Simulation summary

compound & symmetry & method & result \\
\hline
AgTeSe2 & Pmn21, no. 31 & r²SCAN+rVV10 & atomic volume 26.7 Å³ per atom \\
Na2Mn3O7 (sodium manganese oxide) & P-1, no. 2 & r²SCAN+U & B0 92 GPa \\
Gd & Fm-3m & DFT-r2SCAN & density of states at the Fermi energy 0.96 per eV per atom \\
C4H14CdCl4N2 & P21/c & r²SCAN+rVV10 & electron effective mass 0.82 m_e \\